Simulation summary

The complex formed by a tantalum atom occupying a zirconium lattice site and a vacant oxygen site in monoclinic ZrO2 (charge 0, spin 1/2, on the O site with 4 Zr at a mean 2.21 Å, about C1 symmetry, nucleus: Zr with 6 O at 2.08 to 2.22 Å, 3.34 Å from the atom with the most spin) was studied in DD-PBE0 on HSE06 geometries (remark: not checked against measurements), where its CQ(⁹¹Zr) equals -41.0 MHz.
The complex formed by a phosphorus atom occupying a silicon lattice site and a vacant oxygen site in ZrSiO4 (space group #141) (charge 0, spin 1/2, about Cs symmetry, nucleus: Zr with 7 O at 2.12 to 2.28 Å, 3.67 Å from the atom with the most spin) was studied in r2SCAN on HSE06 geometries (remark: not checked against measurements), where its CQ(⁹¹Zr) equals -47.2 MHz.